{"compound": "CuGaGeS4", "space_group": "I-4", "method": "HSE06", "theoretical band gap [eV]": 2.83}
{"compound": "Heusler MgNi2In (110)", "system": "treated as non-magnetic", "method": "r²SCAN", "surface energy [J/m2]": 1.25}
{"compound": "CoNi4 intermetallic", "space_group": "I4/mmm", "method": "r²SCAN", "density [g/cm³]": 9.26, "energy above competing phases [meV/atom]": 8, "cohesive energy [eV/atom]": 4.67, "states at Fermi level [per eV per atom]": 1.03}
{"compound": "NiCrO4 (nickel chromate)", "space_group": "Cmcm", "system": "(011) facet", "method": "r²SCAN", "surface energy [J/m2]": 0.61}
{"compound": "anti-rutile dititanium nitride (210)", "method": "r²SCAN", "surface energy [J/m2]": 2.41}
{"compound": "Ti3NbC", "space_group": "C2/m", "method": "r²SCAN", "formation energy [eV/atom]": -0.35}
{"compound": "yttrium nickel silicide Y3Ni2Si2", "space_group": "Immm", "method": "r²SCAN", "density [g/cm³]": 5.19, "energy above competing phases [meV/atom]": 32, "cohesive energy [eV/atom]": 5.16, "states at Fermi level [per eV per atom]": 0.59}
{"compound": "manganese aluminum carbide Mn2AlC", "space_group": "P63/mmc", "method": "r²SCAN", "largest atomic moment [μB]": 2.34, "magnetisation [T]": 0.00, "size of the spin polarisation at Fermi level [%]": 0.00, "lead of parallel spins over the best other order [meV per magnetic atom]": -31}